Crystal & Symmetry & Case & Functional & Remark & Result \\
\hline
SiH(a) → H(a) + Si(a) on the Ru(0001) surface predosed with fluorine to a coverage of 11.8 atoms/nm² & - & slab area 1.02 × 10⁻¹⁴ cm² per cell & harmonic transition-state theory on optB88-vdW//rev-vdW-DF2 & the same calculation in rev-vdW-DF2 missed its lab check on clean surfaces' barriers; only an estimate, as no saddle converged & log10 of the reverse rate constant in s⁻¹ at 300 °C, per site at unit coverages 8.0 \\
isolated Si adatom on single-layer WS$_{2}$ & - & - & HSE06//r2SCAN+rVV10 & the same calculation in r2SCAN+rVV10 missed its lab check on barriers; assumes that the spin changes freely along the path & activation energy for adatom hopping along the easiest direction 0.414 eV \\
Ga DB backed by three N atoms near the GaN(1$\bar{1}$00)/Si$_{3}$N$_{4}$ interface & - & GaN side of interface 1, d = 0.6 Å & DFT-HSE06 & one site in one model; one charge is only metastable; this method failed its lab check on Si and SiC; includes rebonding & vertical transition level relative to the valence band maximum of GaN, q = -1 → 0 2.32 eV; structural relaxation energy after vertical charging, q = -1 to q = 0 1.27 eV; 1D configuration coordinate offset ΔQ, charge states 0/-1 3.6 amu^½ Å \\
hydroxylated hexagonal La2O3(0001), with 10.0 OH per nm² & - & surface O atom (bonded to H and 2 La, and to Si of the adsorbate; donating an H bond to Cl; 0.3 Å above the adsorbate-free surface's top heavy atom; one of 2 alike) beside reacted SiH2Cl2 (split into SiH2 (on O) and 2 × Cl (on La)), coverage 0.83 per nm² & HSE06 ΔSCF on r2SCAN+rVV10 geometries & its lab check passed, but had no case like this; one of several forms of this termination; the surface is metastable, as it has a lower form; other products may be lower; a little less sure, as it converged slowly & O 1s binding energy (referenced to the vacuum level of the adsorbate-free surface, calibrated to one measured line) 536.53 eV \\
α-Al2O3 & R-3c & Ge on Al's site next to Si on Al's site, charge +1, spin 1/2, about C1 symmetry, nucleus: O with 3 Al at 1.85 to 1.95 Å and 1 Ge at 2.14 Å, 2.14 Å from the atom with the most spin & r2SCAN on HSE06 geometries & this charge is never the stable one; in a test radical the isotropic part was over 25% off the all-electron value & ¹⁷O Fermi contact term -66.9 MHz; ¹⁷O anisotropic HFCC A$_{aniso}$ (A∥ = A$_{iso}$ + 2A_aniso) -11.8 MHz \\
surface reaction SiHF$_{3}$_ads → SiHF$_{2}$_ads + F_ads on CoSi$_{2}$(110), Co/Si termination & - & - & r2SCAN+rVV10//rev-vdW-DF2 & the same calculation in rev-vdW-DF2 missed its lab check; it probably has a faster way to split & activation barrier relative to the adsorbed reactant 0.90 eV; transition-state energy relative to the gas-phase reactant 0.61 eV \\
LiF(100) & - & ligand transfer F* + Al(C2H5)3 → C2H5* + AlF(C2H5)2, which hands C2H5 to a top Li atom (originally bonded to 5 F), 1.18 nm² cell & r2SCAN+rVV10 & this method missed its lab check on barriers; a higher saddle may lie on the way; a lower path may exist; the saddle covers only part of the step & intrinsic activation energy (relative to the adsorbed reactant) 2.33 eV; transition-state energy relative to the separated reactants 1.09 eV; reverse activation energy from an intermediate 1.40 eV; max_(i<j) (E$_{j}$ − E$_{i}$) along the reaction path, including desorption 2.83 eV \\
anatase TiO2 with 1 Y for Ti and 1 interstitial Li in 16 formula units & - & lowest arrangement found, stress-free, space group P1, the ideal anatase cell's axes a ≤ b & r2SCAN+rVV10 & not checked against measurements; includes local shifts around the defects & site-averaged Ti polar displacement δ$_{a}$ 0.011 Å; average polar displacement of Ti along b 0.009 Å; site-averaged Ti polar displacement δ$_{c}$ 0.000 Å \\
fluorinated anatase TiO$_{2}$(101) carrying 10.3 F/nm² & - & reaction Ti* + 4 F* + 3 H2(g) → Ti vacancy + TiH3F(g) + 3 HF(g) at a top Ti atom (originally bonded to 4 O and 2 F), periodic surface cell, 1.16 nm² in area & ωB97M-V//r2SCAN+rVV10 & r2SCAN+rVV10 missed its lab check on which materials etch & ΔE$_{overall}$ per atom removed 9.68 eV \\
Al substituting for W at the coincidence interface of tetragonal WSi2(110) with N-terminated TiN(111) & - & one solute atom per 0.71 nm², matched at 4:9 surface cells, rotated by 0.2°, TiN strained by 1.2% and 0.4% & DFT-r2SCAN & this method missed its lab check; an idealized interface, with no sites tried inside the TiN; the fracture surfaces are metastable & solute-induced change in the work of separation per solute atom in the Rice-Wang model, solute on the WSi$_{2}$ side after fracture (negative = embrittling) -0.22 eV; solute-induced change in the work of separation per unit area, with the solute left on the WSi$_{2}$ fracture surface -0.05 J m⁻² \\
CdTe & F$\bar{4}$3m, #216 & missing cadmium atom in the cadmium-terminated core of the 30° Shockley partial, Burgers vector 1/6⟨112⟩, line along ⟨110⟩, glide plane (111), core structure: glide set, unreconstructed, one defect per 18.5 Å of line & HSE06 on r2SCAN geometries & the same calculation in r2SCAN missed its lab check in Si; includes the potential of a charged line, which depends on the cell & defect–dislocation binding energy for q = -2, positive for attraction 1.37 eV \\
oxygen vacancy (V_O) in the vicinity of the HfO$_{2}$/Si(001) interface & - & 2.7 Å into the amorphous HfO2 from interface 1, the upper (001) face of Si against HfO2, total charge +2, reaction: H in the O vacancy + H on a nearby anion → the vacancy + H2 & DFT-r2SCAN & one path at one site in one model; not checked against measurements & barrier for the forward reaction 0.92 eV; reverse barrier 1.63 eV; energy of reaction (final minus initial state) -0.71 eV \\